First-principles data

compound  symmetry  case  method  remark  result
single indium adatom on suspended monolayer HfS2 (1T polytype) without defects  -  at the transition state for passing through  r2SCAN+rVV10  -  deformation energy, E_def, of the 2D sheet 4.35 eV
non-crystalline SiO2 with 4.1 surface OH groups per square nanometer  -  tetrakis(tert-butoxo)hafnium adsorbed on a full inhibitor layer of (dimethylamino)trimethylsilane (bound by SiMe3(NMe2) + H* → SiC3H9* + C2H7N; 2.8 per nm²), 1.45 nm² cell  transition-state theory on optB88-vdW//r2SCAN+rVV10  not checked against measurements; one patch of a glass that a learned potential made; the slab has a lower form; with estimated vibrations  log10(k_des/s⁻¹) for molecular desorption at 150 °C 7.8; log10(k_des/s⁻¹) for molecular desorption at 250 °C 10.3; log10(k_des/s⁻¹) for molecular desorption at 350 °C 12.0
amorphous InGaZnO4 (cooled at 3 K/ps)  -  In atom (with a share of the trapped electrons; neighbours O at 2.05, 2.20 and 2.29 Å; H at 1.79 Å; nearest metal In at 2.85 Å; 1.79 Å from the defect) at an O vacancy holding one H (charge -1; as H on metal; the missing O was bonded to 3 In; nearest metals In at 1.9 Å, In at 1.9 Å, In at 2.0 Å, Zn at 2.9 Å and Ga at 3.5 Å)  HSE06 ΔSCF on r2SCAN geometries  not checked against measurements; a learned potential made the glass; metals trap two of the electrons, and in HSE06 such forms are almost never as stable as charge +1; includes a lasting rearrangement of the glass; without the cell's charged background, about 0.2 eV higher per unit of positive charge  In 3d core-level shift (CLS) from the mean In binding energy in the pristine film -0.25 eV
otherwise H-terminated Si(110)  -  band of the Si-H stretch of SiH bonded to Ge and two Si (one mode per cell) at the reacting site after the step SiH2Cl2(g) → SiH2Cl* + Cl* (at two bonded surface atoms (bare Ge and bare Ge)), 1.3 nm² cell  r2SCAN+rVV10  the product may have lower forms  harmonic frequency ω 2170 cm-1; 0→1 transition wavenumber (Morse oscillator estimate) 2091 cm-1; harmonic freq. (deuterated, H → D) 1561 cm-1
Si-doped tetragonal HfO2 (P42/nmc) with 18.8% of the cation sites substituted  -  stress-free, one quasi-random Hf26Si6O64 cell  HSE06 on r2SCAN+rVV10 geometries  not checked against measurements; the tetragonal cell is distorted, and is tetragonal only on average  calculated VBM–CBM gap (counting any defect levels) 5.77 eV
bare Cu(111) versus amorphous SiO2 with 4.1 OH per nm²  -  initial uptake of HfCl4 after the inhibitor 1,3-dimethylimidazol-2-ylidene (100 Pa; a layer with a one-molecule gap in each cell wherever it stays, which leaves SiO2 with none), precursor at 10 Pa  transition-state theory on optB88-vdW//r2SCAN+rVV10 (no better than guessing on published processes)  r2SCAN+rVV10 missed its lab check on sticking probabilities; first steps on ideal surfaces, not a film's selectivity; one patch of a glass that a learned potential made; the limits are for a further step that takes 1 s or no time; the slab has a lower form; this approach missed its lab check on selectivity; uptake on Cu(111) is rough; uptake on SiO2 may be too high  lower bound on log10(r_uptake on Cu(111) / r_uptake on SiO2) at 250 °C -8.8; lower bound on log10(r_uptake on Cu(111) / r_uptake on SiO2) at 350 °C -9.9; log10(uptake rate on Cu(111) / uptake rate on SiO2) at 250 °C, upper limit -0.6; log10(uptake rate on Cu(111) / uptake rate on SiO2) at 350 °C, upper limit -1.0
Pca2_1 Hf0.5Zr0.5O2:(Gd,Ce) with 6.25% Gd and 3.12% Ce on the cation sublattice and 1.56% charge-compensating V_O on the O sublattice  -  stress-free, one quasi-random Zr15Hf14Gd2CeO63 cell  hybrid DFT (HSE06)  not checked against measurements  Hill average of the bulk modulus, K_H 205 GPa; Hill-averaged shear modulus 100 GPa
InAl7N8  Cm  Er on In's site, an ordered alloy  DD-RSH-CAM  -  zero-phonon energy for electron capture at a centre of charge +1 4.42 eV; E_rel (e⁻ capture at q = +1) 0.81 eV; avg. phonon energy (e⁻ capture at q = +1) 70 meV; lower bound to the Huang-Rhys S factor for electron capture at a centre in charge state +1 11.6; classical ΔE_b for nonradiative electron capture at charge +1 4.04 eV; vertical emission energy for radiative electron capture by the +1 state 3.61 eV
Σ73 (661)[1-10] symmetric tilt grain boundary in fcc Cu  -  -  PBEsol + Landauer transport  the same calculation in r2SCAN missed its lab check; may include another fault beside the boundary  areal resistance 0.161 fΩ m²; 1 − T̄ (T̄ = mean electron transmission probability) 15.8 %; conductance per area from the Landauer formula 0.9848 ×10¹⁵ S/m²
initially bare Ge(100), with buckled dimers (p(2×2)), after adsorbing 9.4 N per nm²  -  reaction 1/2 N2(g) → N(surface), 1.28 nm² cell  RPBE//r2SCAN+rVV10  r2SCAN+rVV10 missed its lab check on metals; a rebuilt layer, which a real surface needn't reach  ΔE_r averaged over coverage from 0 to this value 0.54 eV; coverage-averaged reaction energy, 6.2 nm⁻² → this coverage 0.56 eV
P–Ba pair (neutral atoms, isolated)  -  lowest electronic state found, classical scattering by the repulsive part of the potential, by centre-of-mass energy  scalar-relativistic ωB97M-V  not checked against measurements  diffusion cross section at 100 eV 4.72 Å²; diffusion cross section at 300 eV 2.75 Å²; diffusion cross section at 1000 eV 1.33 Å²; diffusion cross section at 3000 eV 0.634 Å²
TiN(111) slab capped by a complete O plane in place of the next N plane, with one O–H bond per three capping O atoms  -  F atom (bonded to Ti of the surface; one of 2 alike) of reacted XeF2 (split into Xe (with no bond to the surface) and 2 × F (on Ti)), coverage 1.08 per nm²  r2SCAN ΔSCF on r2SCAN+rVV10 geometries  its lab check passed, but had no case like this; an idealized termination; other products may be lower  F 1s core-level binding energy (CLBE, Fermi-level reference, aligned to one measured peak) 684.75 eV
[Ti(SO4)(H2O)5]2+ in water  -  pentagonal bipyramidal, singlet, ligand bound by 2 sulfuryl O; ligand, in any protonation state: sulfate  ωB97M-V/SMD//B3LYP-D4 with no outer waters  -  intrinsic atomic orbital (IAO) charge of the Ti atom 1.60 e; net charge on the SO4 ligand from IAO population analysis -1.03 e; mean IAO charge of the aqua ligands 0.29 e; maximum hydrogen IAO charge 0.469 e
oxidation of the Si–H bond in the silicon cluster model Si(SiH3)3–H by peracetic acid in water  -  3 further explicit waters, etchant at 1 mol/L, one-step oxidation  LC-ωPBE-D3(BJ)/SMD//B3LYP-D4  this method missed its lab check; B3LYP-D4 and ωB97M-V disagree, so the saddle may be misplaced  Δ‡G at 25 °C (greatest increase from the reactants or any preceding local minimum) 165.2 kJ mol⁻¹; log10 k (Eyring, per bond, k in s⁻¹, 25 °C, 1 M etchant) -16.2
amorphous In-Ga-Zn oxide (In:Ga:Zn = 1:1:2)  -  random atom, defect-free  LAK ΔSCF on r2SCAN geometries  not checked against measurements; a learned potential made the glass  mean In 3d binding energy of 12 sites minus that of all In atoms in the defect-free film -0.11 eV; ΔBE(In 3d) relative to the In mean in the defect-free film (min of 12 sites) -0.61 eV; XPS binding-energy shift of In 3d from the indium average in the defect-free film (highest value among 12 sites) 0.17 eV; 1σ spread of the In 3d core-level binding-energy shift over 12 sites 0.23 eV; In 3d core-level shift (CLS) averaged over the 4 sites with 5 O as bonded neighbours and referenced to the mean In binding energy in the defect-free film 0.00 eV; In 3d core-level shift (CLS) averaged over the 8 sites with 6 O as bonded neighbours and referenced to the mean In binding energy in the defect-free film -0.17 eV
the gas-phase dissociative electron attachment e⁻ + MoO(NMe2) → Mo(NMe2)⁻ + O  -  -  B2GP-PLYP-D3(BJ)//ωB97X-D3(BJ)  not checked against measurements; spin-contaminated  thermodynamic energy threshold E_thr at 0 K 6.39 eV
gas-phase dissociation SiH3(hfac) → SiH2(hfac) + H  -  hfac: hexafluoroacetylacetonato  B2GP-PLYP-D3(BJ)//ωB97X-D3(BJ)  not checked against measurements  BDE at 0 K 1.70 eV
GaN  -  complex of a silicon dopant on a gallium site and a missing gallium atom, charge +1, spin 3/2, about C1 symmetry, nucleus: Ga with 4 N at 1.93 to 1.94 Å, 3.89 Å from the atom with the most spin, mean of 2 alike  hybrid DFT (HSE06)  a state with opposed spins is lower; the ground state is unsure  ⁶⁹Ga quadrupole coupling constant 11.1 MHz; η 0.41; spin-up minus spin-down electron count in the atom's Voronoi cell -0.004 electrons; atomic s spin population ρ_s (PAW sphere) -0.006 electrons; net p-electron spin within the atom's projector augmented-wave sphere -0.011 electrons; d-orbital spin population in the atom's PAW sphere 0.010 electrons
gaseous MoOCl  -  name: chlorooxomolybdenum  binary-encounter-Bethe (BEB) theory on Hartree-Fock orbitals with an ωB97M-V threshold  not checked against measurements; Hartree-Fock's electronic state may differ from DFT's  total electron impact ionisation cross-section at 70 eV 8.67 Å²; total electron impact ionisation cross-section at 100 eV 8.55 Å²; total electron impact ionisation cross-section at 200 eV 6.95 Å²; total electron impact ionisation cross-section at 500 eV 4.17 Å²; total electron impact ionisation cross-section at 1000 eV 2.55 Å²
a 5-layer stack of MoS2 in AbA BcB CbC BcB CbC stacking  -  sites lettered from the bottom, anions in capitals  r2SCAN+rVV10  not checked against measurements  average electrostatic potential at the atoms of layer 5 relative to those of layer 4 (layers numbered from the bottom) -7.5 mV; number of electrons transferred per unit area from layer 4 to layer 5 above it 0.07 ×10¹² cm⁻²
cubic In2O3  -  aluminum dopant on an indium site, charge +1, spin 1/2, on the In site with 6 O at a mean 2.19 Å, about C2 symmetry, nucleus: In with 6 O at 2.13 to 2.25 Å, 4.21 Å from the atom with the most spin, mean of 2 alike  PBEsol on HSE06 geometries  the isotropic part lacks core polarization  isotropic part of the ¹¹⁵In hyperfine interaction -10.3 MHz; anisotropic ¹¹⁵In hyperfine interaction constant b (A∥ = a + 2b) 0.46 MHz
gaseous ZrH3Cl  -  name: chlorotrihydridozirconium  ωB97X-D3(BJ)  -  distance from central Zr to ligand H 1.841 angstrom; interatomic distance d(Zr-Cl) 2.314 angstrom; chlorine–zirconium–hydrogen angle 109 deg; H–Zr–H interatomic angle 110 deg
amorphous 5:1:3 indium-gallium-zinc oxide  -  O atom (bonded to 4 In; 3.89 Å from the defect) at an O vacancy (charge 0; the missing O was bonded to 3 In and 1 Zn; nearest metals In at 1.7 Å, In at 1.9 Å, Zn at 2.2 Å, In at 2.7 Å and In at 3.5 Å)  DFT (r2SCAN)  not checked against measurements; a learned potential made the glass; with the core hole its sign may differ  O 1s binding energy shift without final-state effects, relative to the O average in the defect-free film 0.52 eV; initial-state chemical shift of the O 1s XPS binding energy from the same atom's defect-free value 0.00 eV
the reaction Al(CH3)Cl* → AlCl* + CH3* on Al/Ir-terminated IrAl(110)  -  -  rev-vdW-DF2  this method puts whole depositions too far uphill  reaction energy with each species adsorbed separately -0.11 eV